Simulation summary

formula	symmetry	case	method	remark	result
hydroxylated wz-ZnO(0001) with 5.6 bridging OH per nm²	-	reaction OH* + AcOH → OAc* + H2O (surface group's replacement), in-plane supercell area 1.08 nm²	HSE06-D3(BJ)//r2SCAN+rVV10	not checked against measurements; no saddle was found; the polar slab has an unscreened field; the product isn't quite the equation's	overall energy barrier including desorption (largest rise from any state to a later one) 1.16 eV
clean Ir(111) surface	-	band of the Ir-H stretch of IrH bonded to 9 Ir (one mode per cell) at the reacting site before the step Cl* + H* → HCl (earlier: HCl dissociates at a bond to H), 1.0 nm² per periodic cell	r2SCAN+rVV10	-	average length of the stretching bonds 1.592 Å; longitudinal Cartesian force constant between the bonded atoms 16.5 eV/Å²
amorphous In-Ga-Zn oxide (In:Ga:Zn = 1:1:2)	-	O atom (neighbours Ga at 1.89 Å (which has 4 O), Zn at 2.00 Å (4 O), In at 2.10 Å (5 O), Ga at 2.20 Å (3 O); 3.98 Å from the defect) at an O vacancy holding one H (charge 0; as H on metal; the missing O was bonded to 1 In, 1 Ga and 1 Zn; nearest metals In at 2.0 Å, Zn at 2.2 Å, Ga at 2.4 Å, Zn at 3.1 Å and Zn at 3.2 Å)	HSE06 on r2SCAN geometries	not checked against measurements; a learned potential made the glass; it may ionize in a larger cell; this form is never the stable one in HSE06	one-third of the trace of the ¹⁷O hyperfine tensor -61.5 MHz; ¹⁷O hyperfine tensor eigenvalue closest to zero -54.4 MHz; principal ¹⁷O HFCC (middle in magnitude) -54.7 MHz; ¹⁷O hyperfine coupling Azz (largest-magnitude principal value) -75.5 MHz
amorphous In-Ga-O with In:Ga = 1:2	-	O atom (bonded to 1 In and 2 Ga; 2.84 Å from the defect) at an O vacancy holding one H (charge +1; as H on metal; the missing O was bonded to 1 In and 2 Ga; nearest metals Ga at 1.7 Å, In at 2.0 Å, Ga at 2.6 Å, Ga at 3.3 Å and In at 3.4 Å)	LAK on r2SCAN geometries	such values missed their lab check; a learned potential made the glass	¹⁷O quadrupole coupling constant (C_Q) 4.96 MHz
V_O + H near the interface of a-Al₂O₃ on a-SiO₂	-	a-SiO₂ side of interface 1, d = 0.5 Å	HISS	one site in one model; the passivant doesn't stay bonded at the defect; includes a wider rearrangement of the stack; an unsure charge correction; its depth differs with its charge; the same calculation in HSE06 missed its lab check	ε(+3/+1) − E_VBM, a-Al₂O₃ 2.62 eV
the gas-phase ligand exchange Ru(CH3)Cp(CO)2 + AlCl3 → Ru(CH3)Cl(CO)2 + AlCpCl2	-	-	PW6B95-D3(BJ)//ωB97X-D3(BJ)	not checked against measurements	reaction enthalpy ΔHr (298 K) 156.0 kJ mol⁻¹
CdTe (cadmium telluride)	-	Pd atom occupying a Cd lattice site, net magnetization 3 μB (q = +1), 2 μB (q = 0)	HSE	-	total mass-weighted distortion ΔQ (+1/0) 4.97 amu^½ Å; largest atomic displacement between the +1 and 0 charge states 0.18 Å
gas-phase silylation reaction NbBr₅ + SiHCl₃ → Nb(SiCl₃)Br₄ + HBr	-	-	PBE0-D3(BJ)//ωB97X-D3(BJ)	not checked against measurements	ΔH‡ (298 K, singlet path, vs. separated reactants) 100.6 kJ mol⁻¹
slab model of the orthorhombic Pca21 HfO₂ (010) surface (free-standing, 6 cation layers)	-	polar c axis, 2 O replaced with F (2 F per O) on each face of a 26 Å² surface cell	r2SCAN+rVV10	not checked against measurements; the bare film is only metastable; it may have no barrier to the lower form; only metastable	formation energy of the F-substituted slab from the clean slab and HF with loss of H₂O, per O replaced by 2 F (negative if favourable) -2.765 eV; IP − IP_bare (each from the bulk valence band edge and averaged over both faces) -0.17 eV
bare Mo(110)	-	band of the C-H stretch of CH bonded to two C and Ru (5 modes per cell) at the reacting site after the step RuCp2 → Ru(C5H5)* + C5H5*, 1.1 nm² cell	r2SCAN+rVV10	such values missed their lab check in r2SCAN+rVV10; the product may have lower forms	ν̃_harm of the band's lowest-wavenumber component 3208 cm^-1; harmonic wavenumber of the highest mode in the band 3238 cm^-1
gaseous AlH(OtBu)	-	name: (tert-butoxo)hydridoaluminium	binary-encounter-Bethe (BEB) theory on Hartree-Fock orbitals with an ωB97M-V threshold	this method missed its lab check	maximum total electron-impact ionization cross section 15.3 Å²
pre-reaction complex of the gas-phase protolysis Ta(NH₂)₂F₃ + NH₃ → Ta(NH₂)₃F₂ + HF	-	spin singlet	r2SCAN-D4//ωB97X-D3(BJ)	not checked against measurements	H(298 K) − ΣH(free reactants, 298 K) -84.7 kJ mol⁻¹
hydroxylated m-ZrO₂(001) slab carrying 7.5 bridging OH groups per square nanometre	-	reaction O-AlMeCl* + H2O → O-AlCl(OH)* + CH4 (co-reactant's ligand exchange; following O-H* + AlMe2Cl → O-AlMeCl* + CH4; the grafted Al is bonded to two O and one OH of the surface), A_cell = 1.07 nm²	r2SCAN+rVV10	-	length of the newly formed Al–O bond in the product 1.72 Å
reconstructed fluorinated rutile TiO₂(110) surface exposing terminal and bridging F, following replacement of 3.5 O per nm² with 2 F each	-	1.15 nm² slab cell	r2SCAN+rVV10	a rebuilt layer, which a real surface needn't reach; sensitive to the slab's thickness	⟨q_Bader⟩ before modification, lifted surface Ti bonded to 2 added F 2.39 e; mean Bader charge after the modification, lifted surface Ti bonded to 2 F of the added atoms 2.45 e; mean length of the intact back bonds to F, O before the modification (lifted surface Ti bonded to 2 F of the added atoms) 1.984 Å; mean length of the intact back bonds to F, O after the modification (lifted surface Ti bonded to 2 F of the added atoms) 1.923 Å
Nb₂N (diniobium nitride)	P-31m, #162	migration of the O interstitial, slowest direction, parallel to [001]	PBEsol + harmonic transition-state theory on rescaled r2SCAN geometries and vibrations	not checked against measurements	log10 diffusivity (m²/s, T = 100 °C) -44.1; log10 diffusivity (m²/s, T = 400 °C) -27.1; log10 diffusivity (m²/s, T = 800 °C) -19.2; activation energy for diffusion from the Arrhenius slope at 400 °C 2.82 eV; log10 of the diffusion pre-exponential factor D0 (m²/s) at 400 °C -5.9
rearrangement cyclo[C(CH₃)(NCH₃)N(CH₃)Si]* → SiN(C(CH₃)(NCH₃))(CH₃)* on Ni (111)	-	-	harmonic transition-state theory on RPBE//rev-vdW-DF2	a bond is so stretched that an adsorbate may be little more than its pieces; the saddle has no imaginary mode on a rigid slab	log10 of the rate constant of the forward reaction in s⁻¹ at 200 °C 9.9; log10 of the rate constant of the forward reaction in s⁻¹ at 300 °C 10.3; log10 of the rate constant of the forward reaction in s⁻¹ at 400 °C 10.6
Co (cobalt)	P6₃/mmc, #194	step along [-12-10] (that of faces tilted towards (0001)) on the (10-11) surface, vicinal surface: (30-34), unreconstructed, step height: one layer, terrace width: 14.5 Å, terrace termination: short d12, edge termination: lowest PBEsol energy, min. CN: 7 (Co)	RPBE on rescaled PBEsol geometries	such dipoles came out smaller than the few measured ones	electric dipole moment of one repeat length of step (positive for work function change ΔΦ < 0) 0.118 D
Cu₂O (cuprous oxide)	Pn-3m, #224	H–Zn complex (Hᵢ–Zn_Cu), ground-state configuration in each charge state	HSE	not checked against measurements	trace of the relaxation volume tensor for q = -1, EF at the VBM -2.0 Å³; V_rel (q = -1, EF = CBM) -5.9 Å³
alpha-alumina	R-3c, #167	Te atom occupying an O lattice site, net magnetization 0 μB (q = 0), 1 μB (q = -1)	HISS	one charge is never the lowest (negative U); one vibration describes it poorly; from an extrapolated curve; such values missed their lab check	Huang-Rhys parameter for charge state -1, from the relaxed geometry of charge state 0 100
Ge(110), with one H on each top Ge atom, after replacing 6.6 H per nm² by Cl	-	removal of one surface atom as GeCl(g), 1.36 nm² cell	r2SCAN+rVV10	not checked against measurements; an upper bound	removal energy at the easiest site found, with any ligands taken from the surface 4.20 eV
Si3N4 on the polar faces of GaN	-	N atom (bonded to 4 Ga at 1.91 to 2.00 Å; 2.4 Å from the defect's centre; 3.2 Å into the GaN from the interface at the N face (000-1) of GaN) at interstitial H (charge -1; 4.6 Å into the GaN from the interface at the N face (000-1) of GaN) in a stack	HSE06 ΔSCF	atoms' shifts narrowly missed their lab check; one small model of the interface	N 1s XPS chemical shift relative to the average binding energy inside defect-free GaN -0.72 eV
the reaction Ta((CH3)3CN)(HN(CH3)2)(NH2)* → Ta((CH3)3CN)(NH2)* + HN(CH3)2* on N-terminated ε-TaN(10-11)	-	-	harmonic transition-state theory on optB88-vdW//rev-vdW-DF2	the same calculation in rev-vdW-DF2 missed its lab check on barriers; the saddle is mainly another motion than the bond's breaking	log10 of the rate constant of the forward reaction in s⁻¹ at 200 °C -0.9; log10 of the rate constant of the forward reaction in s⁻¹ at 300 °C 1.8; log10 of the rate constant of the forward reaction in s⁻¹ at 400 °C 3.6; 300 °C reverse rate constant per site at unit coverages, log10(k/s⁻¹) -2.9
a-InGaZnO (In:Ga:Zn = 10:1:1)	-	O atom (bonded to 4 In; 3.50 Å from the defect) at an O vacancy (charge +2; the missing O was bonded to 3 In and 1 Zn; nearest metals In at 2.0 Å, Zn at 2.2 Å, In at 2.2 Å, In at 2.9 Å and Zn at 3.1 Å)	r²SCAN	such values missed their lab check; a learned potential made the glass; includes a lasting rearrangement of the glass	¹⁷O quadrupole coupling constant (C_Q) 1.92 MHz; ηQ 0.45
C2H4 adsorbed on Si(100)-(2×1), with one F on each dimer atom	-	coverage 0.85 per nm², intact	r2SCAN+rVV10	at best metastable, as a reacted form is lower in r2SCAN+rVV10	minimum non-bonding separation of adsorbate C from surface F 2.92 Å; largest change in C-C bond length on adsorption 0.001 Å; maximum adsorption-induced C–H bond length change -0.001 Å
Ag-substituted hexagonal MoSi₂(10-11) (one Mo site, 4.6 Å below the Si-terminated surface)	-	-	r2SCAN+rVV10 on rescaled rev-vdW-DF2 geometries	the same calculation in rev-vdW-DF2 missed its lab check on pure metals	formation energy of substitutional Ag on the Mo site (referenced to the elemental solids) 3.72 eV
HfSi2	Cmcm	free-standing 0.92 nm diameter [001] nanowire, 15 atoms per repeat, as Hf5Si10, 300 K, current along the wire	RPBE on rescaled r2SCAN geometries	not checked against measurements; partly reconstructed from the ideal cut	ballistic conductance for a Fermi level shift of -0.2 eV 3.66 G₀; ballistic conductance for a Fermi level shift of -0.1 eV 3.18 G₀; ballistic conductance for a Fermi level shift of +0.1 eV 2.88 G₀; ballistic conductance for a Fermi level shift of +0.2 eV 2.42 G₀
Cl_O in amorphous In-Ga-Zn-O (In:Ga:Zn = 2:1:1)	-	average over sites	HSE06 (relaxed in HSE06) + transition-state theory with r2SCAN prefactors	a learned potential made the glass; not checked against measurements; a lower hop is often missed; one hop doesn't show how mobile it is	log10 of the Cl jump frequency per second via the lowest-barrier path, q = +1, at 100 °C -10.7; log10 of the Cl jump frequency per second via the lowest-barrier path, q = +1, at 250 °C -3.9; log10 of the Cl jump frequency per second via the lowest-barrier path, q = +1, at 400 °C -0.2
oxygen vacancy near the HfO₂/Si(001) interface	-	1.1 Å into the amorphous HfO2 from interface 1, the upper (001) face of Si against HfO2, total charge 0, reaction: the O vacancy + H2 → 2 H on its cations	HSE	one path at one site in one model; the bonds that change differ from those named; an end point may not be fully relaxed; more than one step, with one saddle converged; the reactants have a lower arrangement; not checked against measurements	Ea,fwd 0.61 eV
bulk GaAs (F-43m) in which 1.56% of the gallium sites are occupied by calcium (impurity density 3.4×10²⁰ cm⁻³)	-	neutral dopants arranged periodically, fixed undoped r2SCAN cell, without spin-orbit interaction	LAK on r2SCAN geometries	the same calculation in HSE06 missed its lab check	calculated Eg(charged) − Eg(neutral) for the undoped host with as many holes in jellium 0.000 eV; blue shift of the absorption edge of the undoped host at the same hole concentration in jellium 0.281 eV; optical effective mass for the same hole doping modelled by a uniform neutralising background instead of dopants 0.411 mₑ; unscreened plasma frequency ħω_p (undoped host, same hole density, compensating jellium) 1.07 eV
amorphous Ga-Zn-O with Ga:Zn = 1:5	-	O atom (bonded to 1 Ga and 3 Zn at 1.84 to 2.14 Å) (the lower in coupling of 2 such), quenched, defect-free, sample ID 3	r2SCAN with semicore states	such values missed their lab check; a learned potential made the glass; the sign means little, as η is near 1	¹⁷O quadrupole coupling constant (C_Q) -2.41 MHz
low quartz (silica)	-	Li–N complex (Liᵢ–N_O), charge +1, spin 1/2, about C1 symmetry, nucleus: O with 2 Si at 1.61 to 1.62 Å, 2.65 Å from the atom with the most spin	DD-PBE0 on HSE06 geometries	-	a_iso(¹⁷O) -10.7 MHz; anisotropic ¹⁷O hyperfine coupling constant b (A∥ = a + 2b) -3.57 MHz; oxygen-17 quadrupole coupling constant (QCC) -5.43 MHz; atomic spin population (Voronoi partitioning) 0.018 electrons
clean Ru(0001) surface	-	C atom (bonded to H and 2 C, and to 3 Ru of the surface) of intact adsorbed HfCp2Me2, surface coverage 0.99 nm⁻²	r2SCAN on r2SCAN+rVV10 geometries	partly dissociated, with a bond stretched by over 18%	ground-state q_Bader(C) -0.20 e; net Bader charge of the core-ionized carbon atom, core-hole charge included -1.15 e; screening electrons gained by the adsorbate with the core hole (Bader count, which overstates charge transfer) 0.86